Simulation summary

| Crystal | Symmetry | Case | Theory | Remark | Result |
|---|---|---|---|---|---|
| sphalerite ZnSe | - | Vac_Zn, charge-state-specific ground-state geometry | DD-r2SCAN | not checked against measurements | lowest principal value of the elastic dipole (positive if it expands the crystal) (charge -1, Fermi level at the valence band top) -7.1 eV; middle principal value of the elastic dipole (positive if it expands the crystal) (charge -1, Fermi level at the valence band top) -2.9 eV; highest principal value of the elastic dipole (positive if it expands the crystal) (charge -1, Fermi level at the valence band top) -2.9 eV |
| amorphous InGaZnO₄ bearing OH, in a rearranged configuration | - | recoil ejection of In from the surface, kick along the outward normal to the In atom, which has 6 In-O bonds to the surface and lies 2.19 Å below the highest atom, 1.16 nm² cell at 0 K, one trajectory after a recoil of 10.3 eV, the departing fragment being the kicked atoms with any ligands that hung on them, less any that have broken away | r2SCAN molecular dynamics | may be off, as the trajectory didn't conserve energy well; a learned potential made the glass | rise of the departing fragment (at 13.3 fs) 0.54 Å; rise of the departing fragment (at 26.8 fs) 1.04 Å; rise of the departing fragment (at 41.8 fs) 1.52 Å; rise of the departing fragment (at 59.8 fs) 2.00 Å; rise of the departing fragment (at 83.8 fs) 2.51 Å; rise of the departing fragment (at 116.8 fs) 3.01 Å |
| WSi₂ | I4/mmm | free-standing (110) slab, 2.95 nm thick,, 13-layer slab | r2SCAN | - | density of states at the Fermi level 0.229 states/(eV atom) |
| non-crystalline In–Ga–Zn oxide with [In]:[Ga]:[Zn] = 1:4:1 | - | O atom (bonded to 2 Ga and 1 Zn; 2.99 Å from the defect) at an O vacancy holding one H (charge -1; as H on metal; the missing O was bonded to 1 In, 2 Ga and 1 Zn; nearest metals Ga at 1.7 Å, Zn at 2.1 Å, In at 2.3 Å, Ga at 2.6 Å and Ga at 3.4 Å) | r2SCAN | not checked against measurements; a learned potential made the glass; metals trap two of the electrons, and in HSE06 such forms are almost never as stable as charge +1; includes a lasting rearrangement of the glass; without the cell's charged background, about 0.2 eV higher per unit of positive charge; with the core hole its sign may differ | initial-state O 1s binding-energy shift (relative to its element's mean in the defect-free film) -0.24 eV; initial-state O 1s binding-energy shift (relative to the same atom without the defect) 0.01 eV |